DFT results

When the reaction Si-O + HF → Si-F + H-O of one molecule with one Si-O bond in amorphous Si$_{28}$B$_6$P$_4$O$_{75}$ (BPSG, 3 B : 2 P : 14 Si) (one site chosen for a low-lying TS, d(Si–O) = 1.6 Å, ∠Si–O–Si = 138°, 4 O on the attacked Si, 2 Si on the leaving O) is calculated with rev-vdW-DF2 on r2SCAN+rVV10 geometries (remark: the same calculation in r2SCAN+rVV10 missed its lab check on reaction energies; the glass is a bond-switching model), the reaction energy (from the free gas and the empty glass, negative if favourable) is -0.20 eV. We ran optB88-vdW//rev-vdW-DF2 on the decomposition of surface-bound SiCl$_3$CH$_3$ to surface-bound SiCl$_2$CH$_3$ and chlorine adatom on Ru(0001) (remark: not checked against measurements) and found that its reaction energy (each species adsorbed separately) is -2.06 eV. When the surface reaction BF_ads + H_ads → HF_ads + B_ads on Rh(111) is calculated with r2SCAN+rVV10//rev-vdW-DF2 (remark: not checked against measurements; the slab's lower magnetic state isn't used), the reaction energy (each species adsorbed separately) is 2.32 eV. We ran rev-vdW-DF2//r2SCAN+rVV10 on the reaction TaCl5 → TaCl2* + Cl* + Cl* + Cl* (in which further bonds part too) on clean (110) surface of molybdenum (1.12 nm² surface unit cell) (remark: not checked against measurements; other bonds change too) and found that its reaction energy (from the separated reactants to the adsorbed products, with the surface annealed) is -5.03 eV. We ran r2SCAN+rVV10//rev-vdW-DF2 on the dissociation of Mo(NH$_3$)(PF$_3$)* into Mo(PF$_3$)* and NH$_3$* on Mo/N-terminated β-Mo$_2$N(001) (remark: this method puts whole depositions too far uphill; the program warned about an electronic state) and found that its reaction energy (each species adsorbed separately) is 0.12 eV. When the reaction Ta(NH2)I2* → Ta(NH2)I* + I* on N-terminated ε-TaN(10-11) is calculated with optB88-vdW//rev-vdW-DF2 (remark: this method puts whole depositions too far uphill), the reaction energy (each species adsorbed separately) is -0.47 eV. We ran HSE06-D3(BJ)//r2SCAN+rVV10 on the reaction O-InMe2* + NH2 → O-InMe(CH2)* + NH3 (hydrogen abstraction by a radical; following O-H* + InMe3 → O-InMe2* + CH4; the grafted In is bonded to one O and one OH of the surface) on low-cristobalite SiO$_2$(101) carrying 4.9 single (Q³) SiOH groups per 100 Å² (1.63 nm² surface cell) (remark: not checked against measurements) and found that its reaction energy (from the separated reactants to the separated products) is -0.24 eV, its reaction energy (from the separated reactants to the adsorbed products, before desorption) is -0.47 eV and its desorption energy of the gaseous product is 0.23 eV. When the reaction CCH2CH2C* → CCH2CHC* + H* on Ir(111) is calculated with r2SCAN+rVV10//rev-vdW-DF2 (remark: not checked against measurements), the reaction energy (each species adsorbed separately) is 0.16 eV.